formula & symmetry & functional & result \\
\hline
monoclinic Sr2InRuO6 (strontium indium ruthenium oxide) & P21/c & HSE & calculated minimum direct energy gap 2.66 eV \\
monoclinic SrTi3O7 (strontium titanium oxide) & Cm & HSE & calculated minimum direct energy gap 3.93 eV; calculated Eg (with SOC) 3.74 eV \\